Simulation summary

tetragonal HfSi₅N₈ (I4̄) was studied in PET-OMAD-S (machine-learned potential) (remark: without LO-TO splitting), where its top zone-centre optical mode equals 949 1/cm.